First-principles data

compound; symmetry; system; method; remark; result
VNb3TaN5; R3m; -; optB88-vdW; -; density of states within about 0.2 eV of the Fermi level 0.582 states/eV per atom
NbTiC2; P4/mmm; -; GGA-PBE; -; "density of states within about 0.2 eV of the Fermi level 0.320 states/eV per atom; mean Fermi velocity 6.259 10⁵ m/s"
SnSi2C3; P3m1; -; GGA-PBE; -; bulk modulus 174 GPa
GeSi5N8; I-4; -; HSE06@PBE; -; calculated smallest direct gap 5.391 eV
tricopper arsenide; Pm-3m; -; SCAN; -; density of states within about 0.2 eV of the Fermi level 0.271 states/eV per atom
Al2CdSe2Te2; P1; -; PW91; -; hole mass (harmonic mean over directions) 0.297 m_e
ordered In0.5Ga0.25Al0.25N; Cm; uniaxial strain ε = -0.75% along [100]; GGA-PBEsol; -; volume 13.1 Å³/atom
FeMo3N4; P2/m; uniaxial strain ε = -3% along [010]; GGA-PBE; -; "longest distance from N to its first shell of neighbours 2.175 Å; mean transverse strain 0.821 %"
Li3Cl2Br; P-6m2; -; GGA-PBE; -; formation energy -1.72 eV/atom
SnHfSe4; -; freestanding sheet; SevenNet-l3i5 (machine-learned potential); -; formation energy -0.84 eV/atom
In3Ni; P63/mmc; -; GGA-PBEsol; -; formation energy 0.11 eV/atom
Zn2Pb3MgTe6; P3m1; lattice fixed to that of MgCd3Zn2Te6; BLYP; doubtful; density of states within about 0.4 eV of the Fermi level 0.053 states/eV per atom